Calculated properties

adsorbed TaF species on the N-terminated (10-11) facet of ε-phase TaN / rev-vdW-DF2 / shortest bond from adsorbate Ta to surface N: 1.99 Å / shortest bond from adsorbate Ta to surface Ta: 2.85 Å / Ta-F bond length within the adsorbate: 1.90 Å